| crystal | case | functional | remark | bond length d(Ir-H) [Å] | d$_{min}$(Ir–Ir) [Å] | Ir-Ir bond length (max) [Å] |
|---|---|---|---|---|---|---|
| clean Ir(111) | surface Ir atom (bonded to H and 9 Ir; level with the adsorbate-free surface's top heavy atom; one of 4 alike) beside reacted SiH3(NEt2) (split into C4H10NSi (on Ir) and 3 × H (on Ir)), adsorbed at a surface density of 0.98 × 10¹⁴ per cm² | r²SCAN+rVV10 | other products may be lower | 1.92 | 2.64 | 2.78 |